Computed values

formula & symmetry & case & functional & remark & result \\
\hline
Si(111) capped by a monolayer of H, one on each topmost Si & - & etch step (*Si)SiCl3 + HCl(g) → *SiH + SiCl4(g) (HCl breaking the last Si-Si back bond; once the site has reacted with 2 HCl), 1.15 nm² cell & rev-vdW-DF2//r²SCAN+rVV10 & not checked against measurements; other bonds change too & reaction energy (from the separated reactants to the adsorbed products, before desorption) -0.77 eV \\
amorphous oxide with a metal composition of In:Ga:Zn = 5:1:6 & - & Zn atom (neighbours O at 1.95, 1.96 and 2.06 Å; H at 1.69 Å; nearest metal Zn at 2.74 Å; 1.69 Å from the defect) at an O vacancy holding one H (charge +1; as H on metal; the missing O was bonded to 2 In and 2 Zn; nearest metals Zn at 2.2 Å, In at 2.2 Å, Zn at 2.6 Å, Zn at 2.6 Å and In at 2.7 Å) & LAK ΔSCF on r²SCAN geometries & not checked against measurements; a learned potential made the glass; without the cell's charged background, about 0.2 eV higher per unit of positive charge & core-level Zn 2p binding-energy shift (relative to its element's mean in the defect-free film) 0.30 eV \\
rutile cell of 8 TiO2 formula units in which tin replaces 1 of the titanium atoms & - & (101) film clamped to the lattice of IrO2, space group P-1, the ideal rutile cell's axes & PBEsol on r²SCAN+rVV10 geometries & not checked against measurements; for one orientation of the dopants & mean Born effective charge of O along a -3.10 e; mean Born effective charge of O along b -2.95 e; mean Born effective charge of O along c -3.56 e \\
gas-phase dissociative ionization e⁻ + GeCp(OH) → Ge(OH)⁺ + Cp + 2 e⁻ & - & - & r²SCAN-D4//ωB97X-D3(BJ) & not checked against measurements & thermochemical threshold energy at 0 K 9.72 eV \\
a-InGaO (In:Ga = 1:1) & - & O atom (bonded to 2 In and 2 Ga; to 1 In and 2 Ga without the defect; 2.62 Å from the defect) at interstitial H (charge -1; as a hydroxyl; nearest metals In at 2.4 Å, Ga at 2.5 Å, In at 2.5 Å, In at 2.7 Å and Ga at 3.0 Å) & DFT (r2SCAN) & not checked against measurements; a learned potential made the glass; metals trap two of the electrons, and in HSE06 such forms are almost never as stable as charge +1; includes a lasting rearrangement of the glass; without the cell's charged background, about 0.2 eV higher per unit of positive charge; with the core hole its sign may differ & initial-state O 1s binding-energy shift (relative to its element's mean in the defect-free film) -0.28 eV; initial-state O 1s binding-energy shift (relative to the same atom without the defect) -0.14 eV \\
one adsorbed B atom on an Co(0001) substrate & - & - & RPBE & - & distance to the nearest Co atom (at the easiest hop's saddle) 1.86 Å; height above the clean surface's outermost atom (at the easiest hop's saddle) 1.18 Å; Bader charge (at the easiest hop's saddle) -0.16 e; magnitude of its Hirshfeld spin moment (at the easiest hop's saddle) 0.15 μB \\
the third transition state in the aqueous cleavage of the Si-Si bond of SiH2(OH)-Si(OH)3 (a cluster model of silicon) by HF & - & 3 further explicit waters, etchant at 1 mol/L, associative path; at this point: 3 H transfers & ωB97M-V/SMD//B3LYP-D4 & - & intrinsic atomic orbital charge on the central Si 1.42 e; intrinsic atomic orbital charge on the leaving Si 1.09 e \\
Au(001)/P4mm-KNbO3(001)/Au(001) junction in short circuit & - & 17 cation planes thick, ending in NbO2, fcc Au strained to fit the film, abrupt single-domain model & r²SCAN+rVV10 & not checked against measurements & lower principal strain of the electrode to fit the film (positive if tensile) -3.5 %; higher principal strain of the electrode to fit the film (positive if tensile) -3.5 % \\
LaPd2As2 & I4/mmm & r2SCAN structure & HSE06 + Boltzmann transport with a constant mean free path & not checked against measurements & transverse orbital magnetoresistance Δρ/ρ (averaged over three axes, with field times mean free path at 100 T nm) 0.84 %; transverse orbital magnetoresistance Δρ/ρ (averaged over three axes, with field times mean free path at 1000 T nm) 21 %; longitudinal orbital magnetoresistance Δρ/ρ (averaged over three axes, with field times mean free path at 100 T nm) 0.50 %; longitudinal orbital magnetoresistance Δρ/ρ (averaged over three axes, with field times mean free path at 1000 T nm) 11 % \\
bare TiSi2 (001) substrate (C54 phase) & - & F atom (bonded to C; F-C 1.34 Å; one of 2 alike) of intact adsorbed hexafluoroacetylacetone (enol), coverage 0.64 per nm² & PBEsol ΔSCF on r²SCAN+rVV10 geometries & its lab check passed, but had no case like this; the thin slab distorts; the surface is metastable, as it has a lower form & core-level F 1s binding energy (from the Fermi level, calibrated to one measured line) 688.68 eV \\
(101) surface of α-cristobalite SiO2 with 4.9 Q³ silanols/nm² & - & band of the O-H stretch of weakly hydrogen-bonded OH bonded to Si (3 modes per cell) at the reacting site after the step O-H* + SiMe3Cl → O-SiMe2Cl* + CH4, 1.6 nm² cell & DFT-PBEsol & the product may have lower forms & mean length of the stretching bonds 0.980 Å \\
O vacancy containing two H atoms in an a-InGaZnO4 model cooled at 270 K/ps & - & Fermi level at the conduction band minimum, against ½O2 and ½H2 & DFT (r2SCAN) & a learned potential made the glass; not checked against measurements & standard deviation over sites of the formation energy (charge +2) 0.54 eV; standard deviation over sites of the formation energy (charge 0) 0.69 eV \\